Calculated properties

compound; case; functional; remark; result
the reaction HCl* → Cl* + H* on Si-terminated C54-TiSi2(111) precovered with 7.3 Cl per nm²; 1.36 nm² cell; harmonic transition-state theory on optB88-vdW//rev-vdW-DF2; "the same calculation in rev-vdW-DF2 missed its lab check on clean surfaces' barriers; the layer has a lower arrangement that the search missed; the surface itself rearranges; counts from the reactant's rearranged layer; the top may be too high, as its layer is in a higher form than the reactant's; may include a further rebuilding of the surface"; common logarithm of the reaction probability per surface collision from the gas phase at 300 °C, layer blocking not included -2.7
the reaction Ru(EtCp)(dmpd)* → Ru(dmpd)* + (EtCp)* on Ru(0001) precovered with 10.1 H per nm²; 1.59 nm² cell, dmpd: 2,4-dimethylpentadienyl; harmonic transition-state theory on RPBE//rev-vdW-DF2; "the layer rearranges into a higher form than its reference, and a lower one may exist; the search may have missed a lower arrangement of the layer; any barrier to entering the layer is left out; DFT didn't follow the whole path; the saddle is mainly another motion than the bond's breaking; may be too fast, as any rise to the separated fragments isn't counted"; common logarithm of the reaction probability per surface collision from the gas phase at 300 °C, layer blocking not included -26.9
the reaction MoO2Cl2* → MoOCl2* + O* on Mo(110) precovered with 7.1 NH per nm²; 1.12 nm² cell; harmonic transition-state theory on rev-vdW-DF2; "this method missed its lab check on clean surfaces' barriers; the layer has a lower arrangement that the search missed; the layer rearranges into a higher form than its reference, and a lower one may exist; the search may have missed a lower arrangement of the layer; may be too fast, as any rise to the separated fragments isn't counted"; common logarithm of the reaction probability per surface collision from the gas phase at 300 °C, layer blocking not included 0.0
Ir(acac)3* → Ir(acac)2* + acac* on O-precovered Ir(111) (5.0 O/nm²); 1.61 nm² cell, acac: acetylacetonate; harmonic transition-state theory on r²SCAN+rVV10//rev-vdW-DF2; "the same calculation in rev-vdW-DF2 missed its lab check on clean surfaces' barriers; any barrier to entering the layer is left out; DFT didn't follow the whole path; may be too fast, as any rise to the separated fragments isn't counted"; common logarithm of the reaction probability per surface collision from the gas phase at 300 °C, layer blocking not included 0.0
breakdown of surface-bound Al(CH3)2Cl to adsorbed Al(CH3)Cl and CH3 fragments on Al-terminated θ-CuAl2(001) already covered by 2.2 × 10¹⁴ acac ligands/cm²; 1.83 nm² cell, acac: acetylacetonate; harmonic transition-state theory on RPBE//rev-vdW-DF2; "the layer has a lower arrangement that the search missed; the surface itself rearranges; any barrier to entering the layer is left out; may be too fast, as any rise to the separated fragments isn't counted"; common logarithm of the reaction probability per surface collision from the gas phase at 300 °C, layer blocking not included -18.5
the reaction SiH3OC(CH3)(CHC(CH3)(O))* → SiH2OC(CH3)(CHC(CH3)(O))* + H* on Rh(111); -; harmonic transition-state theory on r²SCAN+rVV10//rev-vdW-DF2; "the same calculation in rev-vdW-DF2 missed its lab check on barriers; the path may rise further; the barrier may be far too high, as the path may not begin at the reactant's lowest pose; it probably has a faster way to split; only an estimate, as no saddle converged; the slab's lower magnetic state isn't used; a reactant or product has no intact minimum; further bonds break past the saddle"; log10 of the reactive sticking coefficient at 300 °C 0.0
*AlHI2 → *AlI2 + *H on the Al/Co-terminated CoAl(110) facet; -; harmonic transition-state theory on RPBE//rev-vdW-DF2; only an estimate, as no saddle converged; log10 of the reactive sticking coefficient at 300 °C 0.0
the reaction H2* → 2 H* on Si-terminated tetragonal MoSi2(112) precovered with 16.9 Si per nm²; 1.24 nm² cell; harmonic transition-state theory on optB88-vdW//rev-vdW-DF2; "the same calculation in rev-vdW-DF2 missed its lab check on clean surfaces' barriers; the layer has a lower arrangement that the search missed; the surface itself rearranges; counts from the reactant's rearranged layer"; log10 of the reactive sticking coefficient at 300 °C -7.8
reaction Ru(acac)2(CO)2* → Ru(acac)2(CO)* + CO* on Al-terminated RuAl(100) precovered with 1.9 acac per nm²; 1.61 nm² cell, acac: acetylacetonate; harmonic transition-state theory on optB88-vdW//rev-vdW-DF2; "the same calculation in rev-vdW-DF2 missed its lab check on clean surfaces' barriers; the barrier may be too high, as the path starts above the reactants' lowest state; the saddle has no imaginary mode on a rigid slab; any barrier to entering the layer is left out; may be too fast, as any rise to the separated fragments isn't counted"; common logarithm of the reaction probability per surface collision from the gas phase at 300 °C, layer blocking not included 0.0
reaction AlH3(N(CH3)3)* → AlH3* + N(CH3)3* on Al/Ni-terminated NiAl(110) precovered with 6.4 Cl per nm²; A = 0.94 nm²; harmonic transition-state theory on r²SCAN+rVV10//rev-vdW-DF2; "the same calculation in rev-vdW-DF2 missed its lab check on clean surfaces' barriers; the search may have missed a lower arrangement of the layer; only an estimate, as no saddle converged; may be too fast, as any rise to the separated fragments isn't counted"; common logarithm of the reaction probability per surface collision from the gas phase at 300 °C, layer blocking not included 0.0
reaction AlH2(Cp)* → AlH2* + (Cp)* on Al/Ir-terminated IrAl(110); -; harmonic transition-state theory on rev-vdW-DF2; "this method missed its lab check on barriers; the barrier may be far too high, as the path may not begin at the reactant's lowest pose"; log10 of the reactive sticking coefficient at 300 °C 0.0